## Cu₂Bi₂O₇ (C2/m)
WC results
average DOS within approximately ±0.4 eV of the Fermi level: 0.438 states/eV per atom

## Sb₆SeS₅ (P1), at 0.5 GPa
r2SCAN+D3(BJ) results
average DOS within approximately ±0.4 eV of the Fermi level: 0.104 states/eV per atom

## Ti₈Si₂C₃N (Cm)
r2SCAN meta-GGA results
average DOS within approximately ±0.4 eV of the Fermi level: 0.441 states/eV per atom

## P8SeS5 (C2/m)
r2SCAN+D3(BJ) results
average DOS within approximately ±0.4 eV of the Fermi level: 0.137 states/eV per atom

## CaFeIrGe2 (C2)
DFT (PBEsol) results
remark: doubtful: it relaxed to a cell whose proportions differ from the given one's by over 8%
average DOS within approximately ±0.4 eV of the Fermi level: 0.639 states/eV per atom
spin polarization near the Fermi level: -30.27 %
largest local spin magnetic moment μ_spin: 1.154 Bohr magnetons
energy relative to the ordered I-4m2 structure: -10.50 meV atom⁻¹

## NiPd7B4 (Cm), -1.6% uniaxial strain along [001]
DFT (PBEsol) results
average DOS within approximately ±0.4 eV of the Fermi level: 0.286 states/eV per atom
strain energy: 2.104 meV atom⁻¹
uniaxial tensile stress (negative in compression): -3.473 GPa

## Fe₂CoNi₉ (P4/mmm)
r2SCAN meta-GGA results
average DOS within approximately ±0.4 eV of the Fermi level: 0.791 states/eV per atom
spin polarization near the Fermi level: -64.49 %
largest local spin magnetic moment μ_spin: 3.152 Bohr magnetons

## NpNi₂Ge₂ (I4/mmm)
r2SCAN meta-GGA results
average DOS within approximately ±0.4 eV of the Fermi level: 1.083 states/eV per atom
largest local spin magnetic moment μ_spin: 3.666 Bohr magnetons

## Ta₂Co₈NiGa (P3m1)
r2SCAN meta-GGA results
average DOS within approximately ±0.4 eV of the Fermi level: 0.999 states/eV per atom
spin polarization near the Fermi level: -44.13 %
largest local spin magnetic moment μ_spin: 1.925 Bohr magnetons

## Mn₂Fe₃Pt₃ (R3m), at 12 GPa
DFT (PBEsol) results
remark: doubtful: the cells may be in different spin or electronic states, so their differences needn't come from the stated change
average DOS within approximately ±0.4 eV of the Fermi level: 1.124 states/eV per atom
largest local spin magnetic moment μ_spin: 2.678 Bohr magnetons

## Ti₂Ir₂CoCuAl₂ (P-4m2), up-up-down spin configuration
HISS results
average DOS within approximately ±0.4 eV of the Fermi level: 0.383 states/eV per atom
spin polarization near the Fermi level: 8.14 %
largest local spin magnetic moment μ_spin: 1.739 Bohr magnetons

## Ti₃Ni₄Ge₄ (Immm), +0.5% biaxial strain parallel to (001)
DFT (PBEsol) results
average DOS within approximately ±0.4 eV of the Fermi level: 0.604 states/eV per atom
strain energy: 0.416 meV atom⁻¹
avg. in-plane stress (+ = tension): 1.640 GPa

## copper thiochromite (CuCr₂S₄) (I4₁/amd), -1% biaxial strain parallel to (001)
optB88-vdW results
average DOS within approximately ±0.4 eV of the Fermi level: 0.408 states/eV per atom
spin polarization near the Fermi level: 79.72 %
largest local spin magnetic moment μ_spin: 2.720 Bohr magnetons

## TaSn₂Pt₂Se₁₀ (P-3m1), [1-100] axis strained uniaxially by +1.6%
r2SCAN+rVV10 results
average DOS within approximately ±0.4 eV of the Fermi level: 0.207 states/eV per atom

## MgMnCoPt (P-43m)
DFT (PBEsol) results
average DOS within approximately ±0.4 eV of the Fermi level: 0.738 states/eV per atom
energy relative to the ordered F-43m structure: 1.797 meV atom⁻¹

## Si6C5Sn (P3m1), at 1.5 GPa
GFN1-xTB (tight binding) results
average DOS within approximately ±0.4 eV of the Fermi level: 0.273 states/eV per atom

## Ni₁₂MgSi₃ (P4/mmm)
optB86b-vdW results
average DOS within approximately ±0.4 eV of the Fermi level: 0.872 states/eV per atom
spin polarization near the Fermi level: -8.99 %
largest local spin magnetic moment μ_spin: 0.181 Bohr magnetons

## orthorhombic MnAl₆, sheared by +3.6% between the [001] and [100] axes
vdW-DF-cx results
average DOS within approximately ±0.4 eV of the Fermi level: 0.338 states/eV per atom

## TiCoNiAl (F-43m)
optB86b-vdW results
average DOS within approximately ±0.4 eV of the Fermi level: 0.844 states/eV per atom
spin polarization near the Fermi level: -3.58 %

## CrHfCN (P21/c)
r2SCAN meta-GGA results
average DOS within approximately ±0.4 eV of the Fermi level: 0.215 states/eV per atom
spin polarization near the Fermi level: 51.88 %
largest local spin magnetic moment μ_spin: 2.500 Bohr magnetons
energy relative to the ordered I-4m2 structure: 0.729 meV atom⁻¹

## IrRhNi₄Al₆ (I4mm)
HSE06 hybrid DFT results
average DOS within approximately ±0.4 eV of the Fermi level: 0.297 states/eV per atom

## ordered Hf₀.₅Ti₀.₅VGe (Cmcm)
DFT-LDA results
average DOS within approximately ±0.4 eV of the Fermi level: 0.656 states/eV per atom

## Sc₃Ni₂Cu (P-3m1), -2.4% biaxial strain in (0001), no Poisson relaxation
DFT (PBEsol) results
average DOS within approximately ±0.4 eV of the Fermi level: 0.690 states/eV per atom
strain energy: 15.40 meV atom⁻¹
avg. in-plane stress (+ = tension): -7.000 GPa

## 4Hb-tantalum diselenide, -2.4% biaxial strain parallel to (10-10)
TM results
average DOS within approximately ±0.4 eV of the Fermi level: 0.537 states/eV per atom